Calculated properties

trigonal W₂MoN₅ (space group P31m); r²SCAN; magnetic moment per atom 0.00 Bohr magnetons per atom
tetragonal bismuth (space group I4₁/amd); r2SCAN+rVV10; magnetic moment per atom 0.00 Bohr magnetons per atom